- MgZn4Te5 in I-4, temperature: 900, bands: hse06, carriers: electrons, doping: 19: perturbation theory (r²SCAN) ion-clamped dielectric constant passed to AMSET 7.1
- Bi2ScSe4Cl in C2/m: perturbation theory (r²SCAN) ion-clamped dielectric constant passed to AMSET 9.5
- Bi4Se3Te3 in R3m: perturbation theory (r²SCAN) ion-clamped dielectric constant passed to AMSET 19.1
- Li4Ca3P4 in Immm: perturbation theory (r²SCAN) ion-clamped dielectric constant passed to AMSET 8.1
- BeAl2SiN4 in Pc, temperature: 900, bands: hse06, carriers: holes, doping: 19: perturbation theory (r²SCAN) ion-clamped dielectric constant passed to AMSET 4.2
- KPb in I4_1/acd: perturbation theory (r²SCAN) ion-clamped dielectric constant passed to AMSET 11.6
- tetragonal BaO4W: perturbation theory (r²SCAN+U) ion-clamped dielectric constant passed to AMSET 3.3
- Ag2ZnSnTe4 in I-4: perturbation theory (r²SCAN) ion-clamped dielectric constant passed to AMSET 11.2
- cubic antiperovskite Ca3NSb, temperature: 600, bands: hse06, carriers: holes, doping: 19: perturbation theory (r²SCAN) ion-clamped dielectric constant passed to AMSET 8.6
- Cu2Ga2Se3Te in C2: perturbation theory (r²SCAN) ion-clamped dielectric constant passed to AMSET 10.1
- BaLi2SiTe4 in I-42m: perturbation theory (r²SCAN) ion-clamped dielectric constant passed to AMSET 6.0
- monoclinic Cu2GeS3 in Cc: perturbation theory (r²SCAN) ion-clamped dielectric constant passed to AMSET 11.5
- Ca2P2Zn in Cmc2_1: perturbation theory (r²SCAN) ion-clamped dielectric constant passed to AMSET 8.4
- B1 SrTe: perturbation theory (r²SCAN) ion-clamped dielectric constant passed to AMSET 5.4
- Mg2BN2Br in C2/c: perturbation theory (r²SCAN) ion-clamped dielectric constant passed to AMSET 3.5
- CaAl2P2 in P63/mmc: perturbation theory (r²SCAN) ion-clamped dielectric constant passed to AMSET 9.1
- Cd2SeTe2Zn in Cmc2_1: perturbation theory (r²SCAN) ion-clamped dielectric constant passed to AMSET 7.2
- AlGaN2 in P3m1: perturbation theory (r²SCAN) ion-clamped dielectric constant passed to AMSET 4.8
- AgTe2Y in P-42_1m: perturbation theory (r²SCAN) ion-clamped dielectric constant passed to AMSET 9.7
- Ge2SSe in Pmc2_1: perturbation theory (r²SCAN) ion-clamped dielectric constant passed to AMSET 11.8
- InS in P63/mmc: perturbation theory (r²SCAN) ion-clamped dielectric constant passed to AMSET 6.2
- Bi2O6Sr in P-31m: perturbation theory (r²SCAN) ion-clamped dielectric constant passed to AMSET 4.1
- 1T-Se2Zr, temperature: 900, bands: hse06, carriers: electrons, doping: 19: perturbation theory (r²SCAN) ion-clamped dielectric constant passed to AMSET 10.7
- AgInSnSe4 in I-4: perturbation theory (r²SCAN) ion-clamped dielectric constant passed to AMSET 7.9
- Rb2Te3 in Pnma: perturbation theory (r²SCAN) ion-clamped dielectric constant passed to AMSET 7.0
- AlInO6Zn3 in R3m: perturbation theory (r²SCAN) ion-clamped dielectric constant passed to AMSET 3.9
- Pb2Sb2Te4S in P-3m1: perturbation theory (r²SCAN) ion-clamped dielectric constant passed to AMSET 25.7
- MgSc2Te4 in Fd-3m: perturbation theory (r²SCAN) ion-clamped dielectric constant passed to AMSET 8.3
- KLiTe in P4/nmm: perturbation theory (r²SCAN) ion-clamped dielectric constant passed to AMSET 4.1
- CaGa4O7 in C2/c: perturbation theory (r²SCAN) ion-clamped dielectric constant passed to AMSET 3.1
- Se4SnZr in P-3m1, temperature: 600, bands: hse06, carriers: electrons, doping: 19: perturbation theory (r²SCAN) ion-clamped dielectric constant passed to AMSET 9.6
- Cd2GeP4Sn in I-4: perturbation theory (r²SCAN) ion-clamped dielectric constant passed to AMSET 10.7